Simulation summary

the aqueous oxidation of the Si-C bond of Si(OSiH3)3-CH3 (a cluster model of a low-k organosilicate) by peracetic acid (3 further explicit waters, etchant at 1 mol/L, multistep oxidation) was studied in LC-ωPBE-D3(BJ)/SMD//B3LYP-D4 (remark: this method missed its lab check; the change with temperature is unreliable), where its per-bond log10 TST rate (rate in s⁻¹) for 1 M etchant at T = 80 °C equals -17.4.

the breaking of the Si–N bond by an aqueous F⁻ ion in a Si(NHSiH3)(OSiH3)(OH)-NHSiH3 cluster representing silicon oxynitride (3 added explicit waters, c(etchant) = 1 mol/L, along the associative path) was studied in ωB97M-V/C-PCM//B3LYP-D4 (remark: this method missed its lab check; the change with temperature is unreliable; ωB97M-V's Si-N barriers are far below those from measured etch rates), where its per-bond log10 TST rate (rate in s⁻¹) for 1 M etchant at T = 80 °C equals 1.6.

the aqueous oxidation of the Ge-H bond of GeH(GeH3)2-H (a cluster model of germanium) by H2O2 (6 further explicit waters, etchant at 1 mol/L, one-step oxidation) was studied in ωB97M-V/C-PCM//B3LYP-D4 (remark: this method missed its lab check; the change with temperature is unreliable; B3LYP-D4 and ωB97M-V disagree, so the saddle may be misplaced; probably too high, as this functional overestimates saddles with a long O-O bond; ωB97M-V's barriers for Ge and SiGe are far above those from measured etch rates), where its per-bond log10 TST rate (rate in s⁻¹) for 1 M etchant at T = 80 °C equals -15.3.

hydrolysis of the Ga–P bond in the GaP cluster model Ga(OH)2(H2O)-PH2 by H2O in aqueous solution (no further explicit waters, etchant at 1 mol/L, hydrolysis) was studied in PBE0-D3(BJ)/SMD//B3LYP-D4 (remark: this method missed its lab check; the change with temperature is unreliable; the metal has fewer neighbors than in many solids, so may react far more easily than its film; the metal may hold too few waters; ωB97M-V's barriers on metals are below measured ones), where its lg(k/s⁻¹) per bond from Eyring theory in pure H2O at 80 °C equals 1.8 and its lg(k/s⁻¹) per bond from Eyring theory in pure H2O at 160 °C equals 2.9.

the aqueous cleavage of the Si-O bond of Si(OH)3-OH by HF with H3PO4 (3 extra explicit H2O, [preassociated etchant] = 1 M, associative mechanism) was studied in ωB97M-V/C-PCM//B3LYP-D4 (remark: this method missed its lab check; the change with temperature is unreliable), where its log₁₀(k_TST/s⁻¹) per bond (80 °C, [preassociated etchant] = 1 M) equals 1.5 and its log₁₀(k_TST/s⁻¹) per bond (160 °C, [preassociated etchant] = 1 M) equals 1.7.

Within r²SCAN-D4/SMD//B3LYP-D4, the aqueous Si(OSiH3)2(OH)-OSiH3 + HF reaction (Si–O cleavage, SiO2 cluster model) (3 added explicit waters, c(etchant) = 1 mol/L, along the associative path) (remark: this method missed its lab check; the change with temperature is unreliable) is found to have a per-bond log10 TST rate (rate in s⁻¹) for 1 M etchant at T = 80 °C of 3.5.

Within LC-ωPBE-D3(BJ)/SMD//B3LYP-D4, the aqueous cleavage of the Si-H bond of Si(SiH3)(NH2)(OH)-H (a cluster model of silicon with nitrogen) by water (associative mechanism, in pure water, 3 extra water molecules treated explicitly) (remark: this method missed its lab check; the change with temperature is unreliable; probably overstates the barrier, as another protonated group would leave first) is found to have a lg(k/s⁻¹) per bond from Eyring theory in pure H2O at 80 °C of 0.1 and a lg(k/s⁻¹) per bond from Eyring theory in pure H2O at 160 °C of 0.9.

Within LC-ωPBE-D3(BJ)/SMD//B3LYP-D4, the bond-cleaving attack of water, assisted by F⁻, on the Si–N bond of the Si3N4 cluster model Si(OH)3-N(SiH3)2 in the aqueous phase (3 additional explicit water molecules, 1 M etchant, direct pathway without adduct formation) (remark: this method missed its lab check; the change with temperature is unreliable; ωB97M-V's Si-N barriers are far below those from measured etch rates) is found to have a per-bond log10 TST rate (rate in s⁻¹) for 1 M etchant at T = 80 °C of -3.5.

Within r²SCAN-D4/SMD//B3LYP-D4, the aqueous cleavage of the Ga-Sb bond of GaCl2(H2O)-SbH2 (a cluster model of GaSb) by water (3 further explicit waters, in pure water, hydrolysis) (remark: this method missed its lab check; the change with temperature is unreliable; the metal has fewer neighbors than in many solids, so may react far more easily than its film; the metal may hold too few waters; ωB97M-V's barriers on metals are below measured ones) is found to have a lg(k/s⁻¹) per bond from Eyring theory in pure H2O at 80 °C of 0.0 and a lg(k/s⁻¹) per bond from Eyring theory in pure H2O at 160 °C of 1.0.

silicon–chlorine bond cleavage by NH3 in aqueous media on a halogen-etched silicon surface modeled as a Si(SiH3)3–Cl cluster (3 added explicit waters, c(etchant) = 1 mol/L, along the associative path) was studied in PBE0-D3(BJ)/SMD//B3LYP-D4 (remark: this method missed its lab check; the change with temperature is unreliable; rough, as its top isn't a saddle), where its per-bond log10 TST rate (rate in s⁻¹) for 1 M etchant at T = 80 °C equals 4.1.

Within LC-ωPBE-D3(BJ)/SMD//B3LYP-D4, the aqueous-phase reaction of F⁻ with SiH(SiH3)2-SiH3 (Si cluster model) that breaks the Si-Si bond (3 additional explicit water molecules, 1 M etchant, direct pathway without adduct formation) (remark: this method missed its lab check; the change with temperature is unreliable) is found to have a per-bond log10 TST rate (rate in s⁻¹) for 1 M etchant at T = 80 °C of -8.9.

Within LC-ωPBE-D3(BJ)/SMD//B3LYP-D4, the wet-etch step in which aqueous H2O2 breaks the Ge-O bond of the GeO2 cluster model GeCl(OH)2-OGeH3 while keeping its own O-O bond (3 added explicit waters, c(etchant) = 1 mol/L, along the associative path) (remark: this method missed its lab check; the change with temperature is unreliable) is found to have a per-bond log10 TST rate (rate in s⁻¹) for 1 M etchant at T = 80 °C of 3.1.

hydrolysis of the In–O bond in the In2O3 cluster model In(OH)2(H2O)-OIn(OH)2(H2O) by H2O in aqueous solution (extra explicit H2O: 3, medium: pure water, reaction: hydrolysis) was studied in r²SCAN-D4/SMD//B3LYP-D4 (remark: this method missed its lab check; the change with temperature is unreliable; the metal has fewer neighbors than in many solids, so may react far more easily than its film; the metal may hold too few waters; ωB97M-V's barriers on metals are below measured ones; forms with a further bridge, which can be much lower, were left out), where its lg(k/s⁻¹) per bond from Eyring theory in pure H2O at 80 °C equals 7.1 and its lg(k/s⁻¹) per bond from Eyring theory in pure H2O at 160 °C equals 8.1.

Within r²SCAN-D4/SMD//B3LYP-D4, the aqueous cleavage of the Si-Si bond of Si(OSiH3)(SiH3)2-SiH3 (a cluster model of silicon under its native oxide) by water (3 further explicit waters, in pure water, associative path) (remark: this method missed its lab check; the change with temperature is unreliable; a lower path may exist) is found to have a lg(k/s⁻¹) per bond from Eyring theory in pure H2O at 80 °C of -4.3 and a lg(k/s⁻¹) per bond from Eyring theory in pure H2O at 160 °C of -2.7.

Within r²SCAN-D4/SMD//B3LYP-D4, the aqueous cleavage of the Si-N bond of Si(NHSiH3)3-NH2 (a cluster model of silicon nitride) by NH2OH (by its O) (3 added explicit waters, c(etchant) = 1 mol/L, along the associative path) (remark: this method missed its lab check; the change with temperature is unreliable; ωB97M-V's Si-N barriers are far below those from measured etch rates) is found to have a per-bond log10 TST rate (rate in s⁻¹) for 1 M etchant at T = 80 °C of 2.2.

Si–O bond cleavage by aqueous H2F3⁻ in the low-k organosilicate cluster model Si(CH3)3-OSiH3 (3 additional explicit water molecules, 1 M etchant, direct pathway without adduct formation) was studied in PBE0-D3(BJ)/SMD//B3LYP-D4 (remark: this method missed its lab check; the change with temperature is unreliable), where its per-bond log10 TST rate (rate in s⁻¹) for 1 M etchant at T = 80 °C equals -1.7.